{"formula": "InCd3Hg3", "sg": "I4mm, tetragonal", "xc": "r2SCAN", "√⟨v_F²⟩ [10⁵ m/s]": 12.71}
{"formula": "PtGe2", "sg": "Pnnm, orthorhombic", "xc": "r2SCAN", "√⟨v_F²⟩ [10⁵ m/s]": 6.06, "plasma frequency for light polarized along a [eV]": 5.00, "plasma frequency ω_p along b [eV]": 3.91, "ħω_p,c [eV]": 3.90}
{"formula": "Al3Ga4Mg", "sg": "P4/mmm, tetragonal", "xc": "r2SCAN", "√⟨v_F²⟩ [10⁵ m/s]": 14.35}
{"formula": "Hf2CN", "sg": "R-3m", "xc": "r2SCAN", "√⟨v_F²⟩ [10⁵ m/s]": 9.94, "plasma frequency for light polarized along a [eV]": 6.97, "plasma frequency ω_p along b [eV]": 6.97, "ħω_p,c [eV]": 6.65}
{"formula": "ScGe3", "sg": "Cmcm, orthorhombic", "xc": "r2SCAN", "√⟨v_F²⟩ [10⁵ m/s]": 7.96, "plasma frequency for light polarized along a [eV]": 5.90, "plasma frequency ω_p along b [eV]": 3.44, "ħω_p,c [eV]": 6.16}
{"formula": "TaScLaBaO6", "sg": "F-43m, cubic", "xc": "r2SCAN", "√⟨v_F²⟩ [10⁵ m/s]": 3.61, "plasma frequency for light polarized along a [eV]": 2.88, "plasma frequency ω_p along b [eV]": 2.88, "ħω_p,c [eV]": 2.88}
{"formula": "AlMg2C", "sg": "R-3m, rhombohedral", "xc": "r2SCAN", "√⟨v_F²⟩ [10⁵ m/s]": 8.48, "plasma frequency for light polarized along a [eV]": 5.05, "plasma frequency ω_p along b [eV]": 5.05, "ħω_p,c [eV]": 3.12}
{"formula": "Cu2Si2As3P", "sg": "Pmn21", "xc": "r2SCAN", "√⟨v_F²⟩ [10⁵ m/s]": 4.17, "plasma frequency for light polarized along a [eV]": 3.91, "plasma frequency ω_p along b [eV]": 2.98, "ħω_p,c [eV]": 2.77}
{"formula": "Pb3Sc", "sg": "Pm-3m, cubic", "xc": "r2SCAN", "√⟨v_F²⟩ [10⁵ m/s]": 8.32, "plasma frequency for light polarized along a [eV]": 6.58, "plasma frequency ω_p along b [eV]": 6.58, "ħω_p,c [eV]": 6.58}
{"formula": "MAX-phase AlTi2N", "xc": "r2SCAN", "√⟨v_F²⟩ [10⁵ m/s]": 4.14, "plasma frequency for light polarized along a [eV]": 4.14, "plasma frequency ω_p along b [eV]": 4.14, "ħω_p,c [eV]": 3.54, "maximum-to-minimum plasma frequency ratio": 1.17}
{"formula": "KBa2Nb4O12", "sg": "I4/mmm", "xc": "r2SCAN", "√⟨v_F²⟩ [10⁵ m/s]": 5.04, "plasma frequency for light polarized along a [eV]": 2.74, "plasma frequency ω_p along b [eV]": 2.74, "ħω_p,c [eV]": 2.87}
{"formula": "Cu3SeS2", "sg": "P-3m1, trigonal", "xc": "r2SCAN", "√⟨v_F²⟩ [10⁵ m/s]": 4.96, "plasma frequency for light polarized along a [eV]": 3.91, "plasma frequency ω_p along b [eV]": 3.91, "ħω_p,c [eV]": 1.23}
{"formula": "SnGe2Te4", "sg": "R-3m, rhombohedral", "xc": "r2SCAN", "√⟨v_F²⟩ [10⁵ m/s]": 5.33, "plasma frequency for light polarized along a [eV]": 3.86, "plasma frequency ω_p along b [eV]": 3.86, "ħω_p,c [eV]": 3.71}
{"formula": "PbP", "sg": "Fm-3m, cubic", "xc": "r2SCAN", "√⟨v_F²⟩ [10⁵ m/s]": 13.62, "plasma frequency for light polarized along a [eV]": 8.34, "plasma frequency ω_p along b [eV]": 8.34, "ħω_p,c [eV]": 8.34}
{"formula": "SiP2", "sg": "Pnnm, orthorhombic", "xc": "r2SCAN", "√⟨v_F²⟩ [10⁵ m/s]": 8.14, "plasma frequency for light polarized along a [eV]": 3.80, "plasma frequency ω_p along b [eV]": 2.63, "ħω_p,c [eV]": 4.28}
{"formula": "Cu6AgZn6", "sg": "I4/mmm", "xc": "r2SCAN", "√⟨v_F²⟩ [10⁵ m/s]": 12.21}
{"formula": "NdNiGe3", "sg": "Cmmm", "xc": "r2SCAN", "√⟨v_F²⟩ [10⁵ m/s]": 6.49, "plasma frequency anisotropy ω_p,mid/ω_p,min": 1.8}
{"formula": "Ir2B3", "sg": "P63/mmc", "xc": "r2SCAN", "√⟨v_F²⟩ [10⁵ m/s]": 6.41}
{"formula": "CdTi3N", "sg": "Pm-3m, cubic", "xc": "r2SCAN", "√⟨v_F²⟩ [10⁵ m/s]": 2.43, "plasma frequency for light polarized along a [eV]": 2.58, "plasma frequency ω_p along b [eV]": 2.58, "ħω_p,c [eV]": 2.58}
{"formula": "HfScTe3", "sg": "P3m1, trigonal", "xc": "r2SCAN", "√⟨v_F²⟩ [10⁵ m/s]": 5.07, "plasma frequency for light polarized along a [eV]": 3.53, "plasma frequency ω_p along b [eV]": 3.53, "ħω_p,c [eV]": 0.81}
{"formula": "Mg2Y", "sg": "Fd-3m, cubic", "xc": "r2SCAN", "√⟨v_F²⟩ [10⁵ m/s]": 3.73, "plasma frequency for light polarized along a [eV]": 3.77, "plasma frequency ω_p along b [eV]": 3.77, "ħω_p,c [eV]": 3.77}
{"formula": "TaP", "sg": "P-6m2, hexagonal", "xc": "r2SCAN", "√⟨v_F²⟩ [10⁵ m/s]": 4.44, "plasma frequency for light polarized along a [eV]": 1.94, "plasma frequency ω_p along b [eV]": 1.94, "ħω_p,c [eV]": 2.56}
{"formula": "W3Mo", "sg": "Fm-3m", "xc": "r2SCAN", "√⟨v_F²⟩ [10⁵ m/s]": 8.75}
{"formula": "Nb4InO6", "sg": "P4/mmm, tetragonal", "xc": "r2SCAN", "√⟨v_F²⟩ [10⁵ m/s]": 4.57}
{"formula": "Mo3Sc4", "sg": "R-3, rhombohedral", "xc": "r2SCAN", "√⟨v_F²⟩ [10⁵ m/s]": 1.65, "plasma frequency for light polarized along a [eV]": 1.48, "plasma frequency ω_p along b [eV]": 1.48, "ħω_p,c [eV]": 1.72}
{"formula": "TlSb2O6", "sg": "P-31m, trigonal", "xc": "a sum over the Fermi surface (r2SCAN on LDA's structure, without spin-orbit coupling)", "√⟨v_F²⟩ [10⁵ m/s]": 3.75, "ρλ figure of merit [10⁻¹⁶ Ω m²]": 27.9, "resistivity times electron mean free path along the axis where the product is smallest [10⁻¹⁶ Ω m²]": 21.8, "resistivity–mean free path product along the least favorable axis [10⁻¹⁶ Ω m²]": 32.4, "current spin polarization (I_maj − I_min)/(I_maj + I_min) [%]": 0.00}
{"formula": "NbS2", "sg": "R-3m, rhombohedral", "xc": "r2SCAN", "√⟨v_F²⟩ [10⁵ m/s]": 4.79, "plasma frequency for light polarized along a [eV]": 5.20, "plasma frequency ω_p along b [eV]": 5.20, "ħω_p,c [eV]": 1.59, "in-plane ⟨ω_p⟩ (r2SCAN) [eV]": 5.20}
{"formula": "ReCa3N3", "sg": "Cmcm, orthorhombic", "xc": "r2SCAN", "√⟨v_F²⟩ [10⁵ m/s]": 2.19, "plasma frequency for light polarized along a [eV]": 1.56, "plasma frequency ω_p along b [eV]": 1.57, "ħω_p,c [eV]": 1.65}
{"formula": "PdMg2Sb", "sg": "F-43m, cubic", "xc": "r2SCAN", "√⟨v_F²⟩ [10⁵ m/s]": 6.31, "plasma frequency for light polarized along a [eV]": 5.54, "plasma frequency ω_p along b [eV]": 5.54, "ħω_p,c [eV]": 5.54}
{"formula": "TiCu2", "sg": "P6/mmm", "xc": "r2SCAN", "√⟨v_F²⟩ [10⁵ m/s]": 4.68, "plasma frequency for light polarized along a [eV]": 4.59, "plasma frequency ω_p along b [eV]": 4.59, "ħω_p,c [eV]": 6.22}
{"formula": "PdGe", "sg": "Cmcm, orthorhombic", "xc": "r2SCAN", "√⟨v_F²⟩ [10⁵ m/s]": 7.90, "plasma frequency for light polarized along a [eV]": 5.88, "plasma frequency ω_p along b [eV]": 4.79, "ħω_p,c [eV]": 6.69}
{"formula": "Ga3ZnCu3", "sg": "R3m, rhombohedral", "xc": "r2SCAN", "√⟨v_F²⟩ [10⁵ m/s]": 11.26, "plasma frequency for light polarized along a [eV]": 7.86, "plasma frequency ω_p along b [eV]": 7.86, "ħω_p,c [eV]": 7.66}